Calculated properties

According to PET-OMAD-S (machine-learned potential), Al$_2$GeSe (space group I$\bar{4}$2d, No. 122) has a C44 of 34.66 GPa, a polycrystalline Poisson's ratio ν (Hill average) of 0.293, a longitudinal acoustic velocity (polycrystalline average) of 5.114 km/s, a transverse acoustic velocity v$_T$ in polycrystalline form of 2.767 km/s and a θ$_D$ from elastic constants of 320.3 K.
At the GGA-PBEsol level, VZn$_3$ (space group Pm$\bar{3}$m, No. 221) shows a C44 of 98.89 GPa, a polycrystalline Poisson's ratio ν (Hill average) of 0.265, a longitudinal acoustic velocity (polycrystalline average) of 5.530 km/s, a transverse acoustic velocity v$_T$ in polycrystalline form of 3.128 km/s and a θ$_D$ from elastic constants of 436.6 K.
At the PET-OMAD-S (machine-learned potential) level, Li$_3$YAs$_2$ (space group P$\bar{3}$m1, No. 164) shows a C44 of 45.76 GPa, a polycrystalline Poisson's ratio ν (Hill average) of 0.174, a longitudinal acoustic velocity (polycrystalline average) of 5.215 km/s, a transverse acoustic velocity v$_T$ in polycrystalline form of 3.277 km/s and a θ$_D$ from elastic constants of 417.3 K.
According to MACE-MPA-0 (machine-learned potential), MoMnFeAl (space group P4mm) has a C44 of 114.2 GPa, a polycrystalline Poisson's ratio ν (Hill average) of 0.252, a longitudinal acoustic velocity (polycrystalline average) of 6.147 km/s, a transverse acoustic velocity v$_T$ in polycrystalline form of 3.538 km/s and a θ$_D$ from elastic constants of 500.7 K.